Task: estimate the LDA result for α-In2Se3-like monolayer In2S3 (at -4% biaxial strain, relaxed from a polar start, fourfold metal below and sixfold above) (remark: not checked against measurements; another form is lower than the polar one).
Answer: lattice constant 3.672 Å, thickness between its outer atomic planes 6.53 Å, height of the middle anion above the metals' mean 0.363 Å, out-of-plane 2D polarization (positive upward) -13.80 pC/m, electrostatic potential step (vacuum above minus below) -1.558 V and mean in-plane 2D stress (positive if tensile) -5.38 N/m

Task: estimate the rev-vdW-DF2 result for an antiparallel bilayer of ZrSe2 on GaSe sliding from AbbA BaC to AbbA CbA stacking (sites lettered from the bottom, anions in capitals, strained to a common lattice) (remark: not checked against measurements).
Answer: lattice constant 3.776 Å, change in the electrostatic potential step (vacuum above minus below) -56.6 mV and switchable 2D polarization (half the magnitude of the change in the vertical dipole per area) 0.251 pC/m

Task: estimate the r2SCAN+rVV10 result for a bilayer of MoSSe (Se-Mo-S from the bottom) on MoSSe (S-Mo-Se from the bottom) sliding from AbA BaB to AbA CbC stacking (sites lettered from the bottom, anions in capitals) (remark: not checked against measurements).
Answer: lattice constant (fixed at the lone layer's) 3.236 Å, magnitude of the electrostatic potential step across a lone MoSSe layer on this lattice 0.741 V, interlayer binding energy (in AbA BaB stacking) 21.86 meV/Å², sliding barrier (out of AbA BaB stacking) 26.24 meV per unit cell, sliding barrier per area (out of AbA BaB stacking) 2.895 meV/Å² and sliding barrier (out of AbA CbC stacking) 2.53 meV per unit cell

Q: What does rev-vdW-DF2 give for a parallel MoSe2 bilayer whose stacking order changes from AbA BcB to AbA CaC as one layer slides over the other (at -1% biaxial strain, sites lettered from the bottom, anions in capitals) (remark: not checked against measurements)?
A: The lattice constant (fixed at the lone layer's with this strain) is 3.261 Å, the change in the electrostatic potential step (vacuum above minus below) is 101.5 mV, the switchable 2D polarization (half the magnitude of the change in the vertical dipole per area) is 0.450 pC/m, the 2D elastic constant C11 of one layer is 124.6 N/m and the 2D elastic constant C12 of one layer is 26.4 N/m.

Q: What does r2SCAN+rVV10 give for a parallel bilayer of HfSe2 sliding from AbC AbC to AbC BcA stacking (sites lettered from the bottom, anions in capitals)?
A: The lattice constant (fixed at the lone layer's) is 3.748 Å.

Task: estimate the optB86b-vdW result for a 5-layer stack of MoS2 in AbA BcB AbA BaB AcA stacking (sites lettered from the bottom, anions in capitals) (remark: not checked against measurements).
Answer: lattice constant (fixed at the lone layer's) 3.161 Å, interlayer binding energy (per interface) 25.25 meV/Å², electrostatic potential step (vacuum above minus below) -59.2 mV and out-of-plane 2D polarization (positive upward) -0.524 pC/m

Q: What does LDA give for a stack of MoSe2, MoSe2 and WSe2 (bottom to top) in AbA BcB AbA stacking (sites lettered from the bottom, anions in capitals, strained to a common lattice) (remark: not checked against measurements)?
A: The lattice constant is 3.247 Å, the electrostatic potential step (vacuum above minus below) is 43.4 mV and the out-of-plane 2D polarization (positive upward) is 0.384 pC/m.

Task: estimate the rev-vdW-DF2 result for a 3-layer stack of InSe in AbbA BaaB AbbA stacking (sites lettered from the bottom, anions in capitals) (remark: not checked against measurements).
Answer: lattice constant (fixed at the lone layer's) 4.035 Å, interlayer binding energy (per interface) 15.51 meV/Å², electrostatic potential step (vacuum above minus below) 0.0 mV and out-of-plane 2D polarization (positive upward) 0.000 pC/m

Task: estimate the optB86b-vdW result for a 3-layer stack of MoSi2N4 in AbBcBbA BcCaCcB CaAbAaC stacking (sites lettered from the bottom, anions in capitals) (remark: not checked against measurements).
Answer: lattice constant (fixed at the lone layer's) 2.903 Å, interlayer binding energy (per interface) 26.86 meV/Å², electrostatic potential step (vacuum above minus below) 274.7 mV and out-of-plane 2D polarization (positive upward) 2.432 pC/m

Task: estimate the r2SCAN+rVV10 result for a monolayer of PtSe2 sliding over an identically oriented HfS2 monolayer from the AbC AbC to the AbC BcA arrangement (sites lettered from the bottom, anions in capitals, strained to a common lattice) (remark: not checked against measurements).
Answer: lattice constant 3.657 Å, biaxial strain of the HfS2 layer 0.82 %, biaxial strain of the PtSe2 layer -0.82 %, change in the electrostatic potential step (vacuum above minus below) 58.3 mV, switchable 2D polarization (half the magnitude of the change in the vertical dipole per area) 0.258 pC/m and interlayer binding energy (in AbC AbC stacking) 17.76 meV/Å²

Task: estimate the rev-vdW-DF2 result for a 5-layer stack of WS2 in AbA BaB CbC BaB AbA stacking (sites lettered from the bottom, anions in capitals) (remark: not checked against measurements).
Answer: lattice constant (fixed at the lone layer's) 3.170 Å, interlayer binding energy (per interface) 22.71 meV/Å², electrostatic potential step (vacuum above minus below) 0.0 mV and out-of-plane 2D polarization (positive upward) 0.000 pC/m

Q: What does r2SCAN+rVV10 give for SnS2 on HfS2 (antiparallel heterobilayer, AbC AcB → AbC BaC sliding) (sites lettered from the bottom, anions in capitals, strained to a common lattice) (remark: not checked against measurements)?
A: The lattice constant is 3.641 Å, the biaxial strain of the HfS2 layer is 0.38 %, the biaxial strain of the SnS2 layer is -0.39 %, the change in the electrostatic potential step (vacuum above minus below) is -47.2 mV, the switchable 2D polarization (half the magnitude of the change in the vertical dipole per area) is 0.209 pC/m and the interlayer binding energy (in AbC AcB stacking) is 16.24 meV/Å².

Q: What does LDA give for an α-In2Se3 bilayer with outward-facing fourfold-coordinated sides along the AbBcA BaCcB → AbBcA CbAaC sliding path (sites lettered from the bottom, anions in capitals) (remark: not checked against measurements; a layer's own planes slip at some shifts, so it may keep its form only by symmetry)?
A: The lattice constant (fixed at the lone layer's) is 3.982 Å, the change in the electrostatic potential step (vacuum above minus below) is -81.3 mV, the switchable 2D polarization (half the magnitude of the change in the vertical dipole per area) is 0.360 pC/m and the peak interlayer shear stress is 404 MPa.

Task: estimate the LDA result for a 5-layer stack of BN in Ab Bc Ab Ba Ab stacking (sites lettered from the bottom, anions in capitals) (remark: not checked against measurements).
Answer: lattice constant (fixed at the lone layer's) 2.489 Å, electrostatic potential step (vacuum above minus below) 0.3 mV and out-of-plane 2D polarization (positive upward) 0.003 pC/m

Task: estimate the r2SCAN+rVV10 result for a 5-layer stack of WSe2 in AbA CaC AbA BcB CaC stacking (sites lettered from the bottom, anions in capitals).
Answer: lattice constant (fixed at the lone layer's) 3.303 Å, electrostatic potential step (vacuum above minus below) -98.3 mV and out-of-plane 2D polarization (positive upward) -0.870 pC/m

Task: estimate the optB86b-vdW result for a stack of α-In2Se3-type Ga2Se3 (fourfold side up), α-In2Se3-type Ga2Se3 (fourfold side down) and α-In2Se3-type Ga2Se3 (fourfold side down) (bottom to top) in AcBbA BcCaB CaAbC stacking (sites lettered from the bottom, anions in capitals) (remark: not checked against measurements).
Answer: lattice constant (fixed at the lone layer's) 3.800 Å

Q: What does optB86b-vdW give for a bilayer of WSSe (S-W-Se from the bottom) on MoSe2 sliding from AbA BaB to AbA CbC stacking (sites lettered from the bottom, anions in capitals, strained to a common lattice) (remark: not checked against measurements)?
A: The lattice constant is 3.259 Å, the change in the electrostatic potential step (vacuum above minus below) is -14.7 mV and the switchable 2D polarization (half the magnitude of the change in the vertical dipole per area) is 0.065 pC/m.

Task: estimate the r2SCAN+rVV10 result for a parallel bilayer of PtS2 sliding from AbC AbC to AbC BcA stacking (sites lettered from the bottom, anions in capitals).
Answer: lattice constant (fixed at the lone layer's) 3.527 Å

Task: estimate the optB86b-vdW result for a two-layer H-MoTe2 slab in parallel orientation shearing from AbA-BcB to AbA-CaC stacking order (at -1% biaxial strain, sites lettered from the bottom, anions in capitals) (remark: not checked against measurements).
Answer: lattice constant (fixed at the lone layer's with this strain) 3.483 Å, change in the electrostatic potential step (vacuum above minus below) 102.0 mV, switchable 2D polarization (half the magnitude of the change in the vertical dipole per area) 0.452 pC/m, 2D elastic constant C11 of one layer 96.7 N/m and 2D elastic constant C12 of one layer 20.7 N/m

Task: estimate the rev-vdW-DF2 result for a pair of identically oriented GaS monolayers undergoing interlayer slip from AbbA BccB to AbbA CaaC stacking (sites lettered from the bottom, anions in capitals) (remark: not checked against measurements).
Answer: lattice constant (fixed at the lone layer's) 3.600 Å, change in the electrostatic potential step (vacuum above minus below) 32.9 mV, switchable 2D polarization (half the magnitude of the change in the vertical dipole per area) 0.146 pC/m, 2D elastic constant C11 of one layer 85.2 N/m and 2D elastic constant C12 of one layer 19.5 N/m

Task: estimate the LDA result for a stack of two antiparallel ZrSe2 monolayers slipping from the AbC AcB to the AbC BaC stacking sequence (under a vertical pressure of 1 GPa, sites lettered from the bottom, anions in capitals) (remark: not checked against measurements).
Answer: lattice constant (fixed at the lone layer's) 3.709 Å, 2D elastic constant C11 of one layer 70.2 N/m and 2D elastic constant C12 of one layer 13.5 N/m

Q: What does rev-vdW-DF2 give for a MoS2/WS2/WS2 trilayer with AbA BaB AcA stacking (bottom to top) (sites lettered from the bottom, anions in capitals, strained to a common lattice) (remark: not checked against measurements)?
A: The lattice constant is 3.168 Å, the interlayer binding energy (per interface) is 22.56 meV/Å², the electrostatic potential step (vacuum above minus below) is -25.8 mV and the out-of-plane 2D polarization (positive upward) is -0.228 pC/m.

Task: estimate the rev-vdW-DF2 result for PtSe2 on HfSe2 (antiparallel heterobilayer, AbC AcB → AbC BaC sliding) (sites lettered from the bottom, anions in capitals, strained to a common lattice) (remark: not checked against measurements).
Answer: lattice constant 3.723 Å, change in the electrostatic potential step (vacuum above minus below) -155.4 mV and switchable 2D polarization (half the magnitude of the change in the vertical dipole per area) 0.688 pC/m

Q: What does optB86b-vdW give for a parallel bilayer of MgCl2 on H-MoTe2 sliding from AbA BcA to AbA CaB stacking (sites lettered from the bottom, anions in capitals, strained to a common lattice) (remark: not checked against measurements)?
A: The lattice constant is 3.553 Å, the change in the electrostatic potential step (vacuum above minus below) is 0.1 mV and the switchable 2D polarization (half the magnitude of the change in the vertical dipole per area) is 0.000 pC/m.